crystal & symmetry & case & method & result & experiment \\
\hline
Ra2LaTaO6 & I4/m & - & r2SCANh & V/N 16.7 Å3/atom & - \\
CaPdO2 & C2/m & - & r2SCAN+rVV10 & net magnetic moment μ 0.00 μB/atom & - \\
Mg4Ir4SiC & C2 & spin polarisation off & DFT-r2SCAN & V/N 16.1 Å3/atom & - \\
MnIn2VI6 & P21/c & - & r2SCAN+U+rVV10 & V/N 34.3 Å3/atom & - \\
rock salt NaCl & Fm-3m & - & DFT-HSE06 & E_f -1.94 eV atom⁻¹ & formation enthalpy = -413 kJ/mol (NaCl type, 298 K) \\
NaBrF4 & I4/mcm & - & DFT-r2SCAN & net magnetic moment μ 0.00 μB/atom & - \\
MoSI & F-43m & - & DFT-HSE06 & calculated direct band gap 1.89 eV & - \\
ordered Mg0.5Zn0.5Te & I-42d & - & DFT-HSE06 & calculated direct band gap 2.79 eV & - \\
Lu3RhAg2Al3 & P-62m & - & DFT-r2SCAN & V/N 19.7 Å3/atom & - \\
B32 LiIn & - & - & DFT-PBE & net magnetic moment μ 0.00 μB/atom & - \\
Cs2ZrTe3 & C2/m & - & DFT-PBE & density 3.96 g/cm^3; cohesive energy (E_coh) 3.51 eV atom⁻¹ & - \\
Ag2CO3 & P2_1/m & - & PBE+D3 & net magnetic moment μ 0.00 μB/atom & - \\